Q: What does r2SCAN+rVV10 give for a P interstitial defect in galena (lead monosulfide)?
A: The minimum P–S interatomic distance in charge state +3 is 2.06 Å and the minimum P–S interatomic distance in charge state -1 is 2.05 Å.

Q: What does PBEsol ΔSCF on r2SCAN+rVV10 geometries give for a surface Zn atom (bonded to H and 3 O; 1.4 Å below the adsorbate-free surface's top heavy atom) beside reacted B2H6 (rearranged) on hydroxylated wurtzite ZnO(0001) with a bridging OH density of 5.6 × 10¹⁴ cm⁻² (0.92 nm⁻² coverage) (remark: its lab check passed, but had no case like this; the slab has an unscreened polarization field; the slab's own field lowers the top's lines by roughly 0.2 eV against the substrate's; other products may be lower)?
A: The Zn 2p3/2 binding energy shift relative to the substrate peak is 0.37 eV.

Task: estimate the RPBE on rescaled PBEsol geometries result for the solute W on the (0001) surface of Ru [P63/mmc] (unreconstructed, with the A step (close-packed, with a square microfacet), on the vicinal (01-19) surface with terraces 10.5 Å wide on average, between A and B steps in turn, one W per 8.1 Å of step) (remark: the same calculation in r2SCAN+rVV10 missed its lab check).
Answer: step binding energy (most stable step site vs. most stable terrace site, positive if the step is favored) 0.26 eV, shift in step-edge energy per unit length for terrace-to-step transfer of tungsten -32 meV/Å, dilute-limit Boltzmann estimate of log10(best step site occupancy/best terrace site occupancy) at 25 °C 4.4, dilute-limit Boltzmann estimate of log10(best step site occupancy/best terrace site occupancy) at 200 °C 2.7 and dilute-limit Boltzmann estimate of log10(best step site occupancy/best terrace site occupancy) at 400 °C 1.9

Task: estimate the LAK ΔSCF on r2SCAN geometries result for an In atom (neighbours O at 2.15, 2.19, 2.20, 2.24 and 2.28 Å; H at 1.91 Å; nearest metal Zn at 3.14 Å; 1.91 Å from the defect) at an O vacancy holding two H (charge +2; as one H on metal and a hydroxyl; the missing O was bonded to 3 In; nearest metals In at 1.9 Å, In at 2.3 Å, In at 2.7 Å, Zn at 3.3 Å and Zn at 3.4 Å) in amorphous In-Zn-O with In:Zn = 1:1 (remark: not checked against measurements; a learned potential made the glass; includes a lasting rearrangement of the glass; without the cell's charged background, about 0.2 eV higher per unit of positive charge).
Answer: In 3d core-level binding energy shift relative to the In average in the defect-free film 0.16 eV

Task: estimate the r2SCAN result for an O atom (bonded to 3 Ga; 3.90 Å from the defect) at interstitial H (charge -1; as a hydroxyl; nearest metals Ga at 2.4 Å, Ga at 2.5 Å, Ga at 2.6 Å, Ga at 3.0 Å and In at 3.1 Å) in non-crystalline In–Ga–Zn oxide with [In]:[Ga]:[Zn] = 1:4:1 (remark: not checked against measurements; a learned potential made the glass; metals trap two of the electrons, and in HSE06 such forms are almost never as stable as charge +1; without the cell's charged background, about 0.2 eV higher per unit of positive charge; with the core hole its sign may differ).
Answer: initial-state ΔBE(O 1s) vs. the O mean in the defect-free film -0.22 eV and O 1s BE shift (initial state only, same atom, defective minus pristine) -0.06 eV

Task: estimate the LAK with a full core hole on r2SCAN geometries result for an O atom (neighbours Zn at 1.94 Å (which has 4 O), Zn at 1.97 Å (4 O), Zn at 2.00 Å (4 O), In at 2.24 Å (6 O)) in amorphous In-Zn-O with In:Zn = 1:2 (defect-free quenched configuration #5, spectral broadening 1 eV, measured ZnO peak used as the energy calibration standard) (remark: such values missed their lab check; a learned potential made the glass).
Answer: oxygen K-edge photoabsorption onset (defined by σ reaching 0.25 Mb) 531.96 eV, O K-edge XAS intensity-weighted average energy (IWAE, 528–548 eV) 538.39 eV, energy position of peak 1 of 2 in the O K-edge X-ray absorption near-edge structure 534.4 eV and O K-edge absorption peak energy (2nd of 2 peaks) 541.0 eV

Q: What does PBEsol give for an ordered alloy with Cu substituting for 1 of 16 Mo atoms in molybdenum [Im-3m] (charge-neutral Mo15Cu cell with Pm-3m symmetry, uniaxial tensile loading along [100], all other stress components relaxed to zero)?
A: The σ_true at 1% tensile strain is 3.22 GPa, the σ_true at 2.5% tensile strain is 7.68 GPa, the σ_true at 5% tensile strain is 14.3 GPa, the σ_true at 7.5% tensile strain is 19.5 GPa, the σ_true at 10% tensile strain is 22.9 GPa and the σ_true at 11.2% tensile strain is 23.7 GPa.

Q: What does transition-state theory on RPBE//r2SCAN+rVV10 give for the reaction Zn(C2H5)2(g) + NH2* → NH(ZnC2H5)* + C2H6(g) (exchange with a surface group; the two bonds swap partners) at a surface Al atom on otherwise uncovered AlN(10-10) (an adjacent N capped with H, A_cell = 1.23 nm²) (remark: not checked against measurements; a barrierless path may exist; a higher saddle may lie on the way; a lower path may exist; the saddle covers only a later part of the step)?
A: The log10 of the barrier-crossing rate in s⁻¹ per vacant site from the gas phase at 1350 °C and 1 Torr is -0.3, the log10 of the barrier-crossing rate in s⁻¹ per vacant site from the gas phase at 1600 °C and 1 Torr is -0.3, the log₁₀(k/s⁻¹) from the initial state at 1100 °C is 9.3, the log₁₀(k/s⁻¹) from the initial state at 1350 °C is 9.8 and the log₁₀(k/s⁻¹) from the initial state at 1600 °C is 10.2.

Q: What does dielectric-dependent range-separated hybrid r2SCAN give for Cl at the Se position paired with a vacancy of Se across the layer in a free-standing 2H-MoSe2 monolayer?
A: The thermodynamically stable charge state with the Fermi level at mid-gap is 0.00 e, the highest thermodynamically stable charge state is 1 e and the lowest stable charge state is -1 e.

Q: What does DD-PBE0 on HSE06 geometries give for Au on Ge's site in diamond-cubic Ge [Fd-3m] (at the measured lattice, charge 0, spin 1/2, about Cs symmetry, nucleus: Au with 4 Ge at 2.42 to 2.48 Å, part of the defect, 2.48 Å from the atom with the most spin) (remark: transition-metal guests' couplings missed their lab check; sensitive to the k-mesh; rough, as it's sensitive to the k-mesh; the orbital term is left out, and may be large)?
A: The isotropic part of the ¹⁹⁷Au hyperfine tensor is -17.0 MHz and the ¹⁹⁷Au anisotropic hyperfine coupling b (A∥ = a + 2b) is 11.1 MHz.

Q: What does r2SCAN give for an O vacancy plus 2 F close to the interface between SiO2 and 4H-polytype SiC(11-20) (0.6 Å into the a-SiO2 from interface 1) (remark: one site in one model; not checked against measurements)?
A: The binding energy (positive if bound) relative to 2 separate atoms of interstitial F 5.4 Å into the amorphous SiO2 (Fermi level at the VBM of 4H-SiC) is 6.35 eV, the binding energy (positive if bound) relative to 2 separate atoms of interstitial F 5.4 Å into the amorphous SiO2 (Fermi level at mid-gap of 4H-SiC) is 3.74 eV and the binding energy (positive if bound) relative to 2 separate atoms of interstitial F 5.4 Å into the amorphous SiO2 (Fermi level at the CBM of 4H-SiC) is 1.14 eV.

Q: What does r2SCAN give for the Ti-vacancy pair (Ti_Zr–V_O) in m-zirconium(IV) oxide (lowest-energy configuration for each charge state) (remark: the supercell may bias an open shell's anisotropy; not checked against measurements)?
A: The biaxial strain coefficient of the formation energy ((001) plane, tensile strain positive) in charge state +1, Fermi energy at the valence-band maximum is 96 meV/% and the dE_f/dε (uniaxial stress ∥ [100], tensile ε > 0, q = +1, EF = E_VBM) is 39 meV/%.